First-principles data

According to DD-PBE0 on HSE06 geometries, La-site Mn (Mn(La)) in hexagonal La2O3 [P-3m1, No. 164] (charge +1, spin 3/2, about Cs symmetry, nucleus: La with 7 O at 2.32 to 2.71 Å, 3.36 Å from the atom with the most spin, mean of 3 alike) (remark: hardly checked against measurements for such a metal; this charge is never the stable one; the isotropic part lacks core polarization) has an isotropic HFCC for lanthanum-139 of 14.8 MHz and an anisotropic ¹³⁹La hyperfine coupling constant b (A∥ = a + 2b) of 1.37 MHz.